{"compound": "In2Te2S", "space_group": "Cm", "method": "PET-OMAD-S (machine-learned potential)", "energy of mixing from In2Te3 and In2S3 in the Imm2 structure [meV/atom]": 21.72}